Simulation summary

LDA gives a neutral nickel-on-plutonium antisite (Ni_{Pu}) in Pu2Ni2In (space group P4/mbm) (supercell of 30 atoms) (remark: not the ground state) a near-Fermi-level density of states (DOS, window half-width ≈ 0.4 eV) of 2.628 states/eV per atom, a spin polarisation of the electronic states near the Fermi level of 75.64 %, a cell spin magnetic moment of 55.71 Bohr magnetons and a largest atomic spin magnetic moment of 4.564 Bohr magnetons.
r²SCAN gives the (11-20) surface plane of KLiTlSb (space group R3m) (t_film = 7.1 Å) a CBM depth below vacuum of 3.14 eV.
r2SCAN+rVV10 gives a cadmium atom occupying an antimony lattice site (Cd_{Sb}) in Sn2InSbTe5 (space group P21) (1-in-4 replacement) a unit-cell parameter a of 4.319 angstrom, a unit-cell edge length b of 14.05 angstrom, a c lattice constant of 9.966 angstrom, a mean dopant–neighbour distance over the 6 closest atoms of 3.062 angstrom and a relative change in volume per atom of -0.402 %.
LDA gives a neutral Cd vacancy (site 2 of 4) in Cd4S3Se (space group Pm) (32-atom cell, from the pure elements) an E_form of 3.93 eV.